DFT results

Task: estimate the r²SCAN result for O-site S (S_O) in monoclinic HfO2 [P2_1/c, monoclinic] (charge 0, at a 3-fold site of O, C1 symmetry, atom: the defect's S, with 3 Hf and 5 O as neighbours).
Answer: Einstein wavenumber ν̃_E in the stiffest direction with the remaining atoms held fixed 522 cm⁻¹, Einstein wavenumber along the intermediate principal axis (all other atoms fixed) 330 cm⁻¹ and single-atom vibrational frequency in the softest direction with all other atoms frozen 234 cm⁻¹

Q: What does HSE06 at r²SCAN's lattice give for P on C's site next to Sc on Si's site in 4H-SiC [P63mc] (4H polytype, charge +1, Cs but nearly C3v symmetry, atom: the defect's P, with 3 Si and 1 Sc as neighbours)?
A: The Einstein wavenumber ν̃_E in the stiffest direction with the remaining atoms held fixed is 461 cm⁻¹.